Computed values

WC predicts that trigonal TaNbPt₂Se₆Te₂ (P3m1) (1:1 superlattice) has a DOS near EF (about ±0.4 eV) of 0.366 states/eV per atom.
r2SCAN meta-GGA gives tetragonal Rh₆CoNi (P4/mmm) (1:1 superlattice) a DOS near EF (about ±0.4 eV) of 1.465 states/eV per atom, an electron spin polarization in an energy window around EF of -1.22 % and a largest local spin magnetic moment μ_spin of 0.948 μ_B.